Simulation summary

| compound | method | result |
|---|---|---|
| atomic oxygen on an Os monolayer on Ir/Os(0001) at a strain of +3% | the mean of r²SCAN and BEEF-vdW | O adsorption energy at 1/4 ML -2.90 eV; O adsorption energy from 1/4 to 1/2 ML -2.35 eV; O adsorption energy from 1/2 to 1 ML -1.74 eV; change in work function at 1/4 ML -0.01 eV; upright O vibration at 1/4 ML 467 cm⁻¹; energy of swapping the top two layers under oxygen 0.029 eV/atom |
| P hopping along Si⁰-Si³⁺-O at a Si(110)/SiO2 interface, model E (entry 50: Si-Si 2.38 Å, Si-O-Si 145°) | HSE06 | formation energy relative to the atom in crystalline Si 2.19 eV; energy change in the hop 1.26 eV |
| P-doped a-Pt$_{0.50}$Si$_{0.50}$/Si contact (sample 3, dopant on Si site 1 in plane 4, with 4 Si neighbors) | r2SCAN | volume added by the dopant -0.358 Å³; energy left once the dopant is taken out 0.00018 eV; volume change left once the dopant is taken out, in size 0.11 Å³ |
| O/Hf(0001) at +2% strain | the mean of r²SCAN and BEEF-vdW | O adsorption energy at 1/4 ML -6.29 eV; O adsorption energy from 1/4 to 1/2 ML -6.12 eV; O adsorption energy from 1/2 to 1 ML -5.40 eV; change in work function at 1/4 ML -0.30 eV; upright O vibration at 1/4 ML 424 cm⁻¹; energy of swapping the top two layers under oxygen 0.00 eV/atom |
| Σ7 (123) CSL boundary in tungsten with solute C in interstitial void 1 | r2SCAN | excess volume 0.432 Å; specific resistance 1.700 fΩ m² |
| insertion reaction SiHCl + Cl$_{2}$HSi–Cl → Cl$_{2}$HSi–SiHCl–Cl | CCSD(T) (Psi4, basis: def2-TZVPD) | binding energy of the complex 13.34 kJ/mol |
| O adsorbed on monolayer Ir on Pd(111) under -3% strain | BEEF-vdW (Quantum ESPRESSO) | O adsorption energy at 1/4 ML -1.82 eV; O adsorption energy from 1/4 to 1/2 ML -1.39 eV |
| oxygen on Rh(111), after 255 L of O2 at 200 K | kinetic Monte Carlo on r²SCAN (VASP) | oxygen coverage 0.44 ML |
| P_Si at the a-Ti$_{0.50}$Si$_{0.50}$/Si contact (plane 3, site 4, 4 Si neighbours, wide sample 5) | HSE06 with spin–orbit coupling | segregation energy from the bulk -0.57 eV; shift of the electron barrier -0.362 eV |
| AlF insertion step at the H$_{3}$Si–SH bond | MP2 (PySCF, basis: jul-cc-pV(5+d)Z) | reaction energy -121.39 kJ/mol |
| O adlayer formed by exposing a monolayer of Rh on Ir(111) to 7 langmuir of O$_{2}$ at 600 K | r²SCAN (VASP) | adsorption energy of the last O atoms -2.12 eV; mean O adsorption energy -2.14 eV |
| Cu Σ13(320) GB + S_i (site 1) | r²SCAN (VASP, on a learned potential's structure, cutoff ev: 450, mesh ang: 32) | segregation energy per defect -1.09 eV |
| Se for Si in the film (site 1, with 2 Ti and 4 Si as neighbours) at a contact of amorphous Ti0.50Si0.50 on Si, wide sample 4 | HSE06 with spin–orbit coupling | segregation energy from the bulk -3.08 eV; shift of the electron barrier 0.127 eV |
| O2 on a monolayer of Pd on Ru(0001), with oxygen at 1/4 ML | r²SCAN (VASP) | O2 dissociation barrier 0.66 eV; O2 dissociative adsorption energy -0.24 eV; work function before O2 arrives 5.95 eV |
| silicon atom jump along Si(0)-Si(III)-O at the interface between Si(110) and SiO$_{2}$ (model A, entry 8, with Si-Si distance 2.34 Å and Si-O-Si angle 134°) | r²SCAN (VASP, on a learned potential's structure, mesh: 2) | energy change in the hop -0.620 eV |
| GeH(NH$_{2}$) insertion step at the H$_{3}$Si–NH$_{2}$ bond | CCSD(T) at the basis limit | binding energy of the complex 31.97 kJ/mol; insertion barrier 65.79 kJ/mol; reaction energy -43.96 kJ/mol |
| O/Re(0001) at +2% strain | the mean of r²SCAN and BEEF-vdW | O adsorption energy at 1/4 ML -3.70 eV; O adsorption energy from 1/4 to 1/2 ML -3.56 eV; O adsorption energy from 1/2 to 1 ML -3.08 eV; upright O vibration at 1/4 ML 523 cm⁻¹; energy of swapping the top two layers under oxygen 0.00 eV/atom |
| oxygen on a monolayer of Cu on Ru on Cu(111) at +2.7% strain | r²SCAN (our DFT code, free layers: 2, k points: 12, layers: 4) | O adsorption energy at 1/4 ML -2.50 eV; O adsorption energy from 1/4 to 1/2 ML -0.52 eV |
| As substituting for Ge in the amorphous layer at the Ti$_{0.50}$(Si,Ge)0.50/Si$_{0.5}$Ge$_{0.5}$ interface (site 6, coordinated by 7 Ti, 1 Ge and 1 Si, sample 4) | r2SCAN | volume added by the dopant 0.0291 Å³; energy left once the dopant is taken out 0.00010 eV; volume change left once the dopant is taken out, in size 0.050 Å³ |
| Al(SiH$_{3}$) insertion step at the H$_{3}$Si–SiH$_{2}$CH$_{3}$ bond | CCSD(T) (PySCF, basis: cc-pV(T+d)Z) | insertion barrier 35.51 kJ/mol |
| S hopping along Si³⁺-O-Si⁴⁺ at a Si(110)/SiO2 interface, model C (across 12: Si-O-Si 136°) | r²SCAN (CP2K, relaxed, cutoff ry: 1200, force limit: 0.025) | migration barrier 0.87 eV |
| O adsorbed on monolayer Ru on Au(111) under -3% strain | the mean of r²SCAN and BEEF-vdW | O adsorption energy at 1/4 ML -3.70 eV; change in work function at 1/4 ML -0.10 eV; energy of swapping the top two layers under oxygen 1.1 eV/atom |
| germanium diffusion via O-Si⁴⁺-O around site 79 in amorphous SiO$_{2}$ model A (Si-O-Si bond angles of 137° and 138°) | HSE06 | energy change in the hop 0.000 eV; migration barrier 1.35 eV |
| (10-13) GB in Ru with O occupying interstitial sites 1 and 2 and substituting for Ru at the compressed site | r²SCAN (VASP, on a learned potential's structure, cutoff ev: 450, mesh ang: 32, semicore: True) | segregation energy per defect -1.32 eV; boundary energy -2.03 J/m² |
| Σ11(113) Cu grain boundary with O segregated to interstitial site 2 | r²SCAN (our DFT code, on a learned potential's structure, mesh ang: 28, transmission mesh ang: 130) | specific resistance 1.726 fΩ m² |
| a (11-23) grain boundary in Ru with C in hole 2 | r²SCAN (our DFT code, on a learned potential's structure, mesh ang: 32) | segregation energy per defect -1.26 eV |
| Sn-doped a-Ti$_{0.50}$Si$_{0.50}$/Si contact (wide sample 4, dopant on Si site 22 in the film, next to 8 Ti + 2 Si) | r2SCAN | volume added by the dopant 6.14 Å³; energy left once the dopant is taken out 0.0012 eV; volume change left once the dopant is taken out, in size 0.16 Å³ |
| As-doped a-Ti$_{0.50}$Si$_{0.50}$/Si contact (sample 14, dopant on Si site 1 in plane 2, with 4 Si neighbors) | r²SCAN (VASP, relaxed) | segregation energy from the bulk -0.6 eV; shift of the electron barrier -0.078 eV; volume added by the dopant 2.49 Å³ |
| Σ = 11 (113) boundary in rhodium with sulfur segregated to the large-volume substitutional site | PET-MAD (a learned potential, grain ang: 16, relaxed ang: 11) | segregation energy per defect -1.05 eV; boundary energy -0.98 J/m²; excess volume 1.19 Å |
| a Σ3(111) grain boundary in W with F in hole 1 | r²SCAN (CP2K, on a learned potential's structure, f shell: True, mesh ang: 36, transmission mesh ang: 180) | specific resistance 1.528 fΩ m² |
| atomic oxygen on a Fe monolayer on Co/Fe(110) at a strain of +3% | the mean of r²SCAN and BEEF-vdW | O adsorption energy at 1/4 ML -3.39 eV; energy of swapping the top two layers under oxygen 0.25 eV/atom |
| substitutional S on the Si site (site 1, 3 Ge and 1 Si neighbors) in the film of an amorphous Ti$_{0.50}$(Si,Ge)0.50 contact on Si$_{0.5}$Ge$_{0.5}$ (wide sample 6) | r²SCAN (VASP, unrelaxed, k points: 3) | segregation energy from the bulk -1.70 eV; shift of the electron barrier -0.277 eV |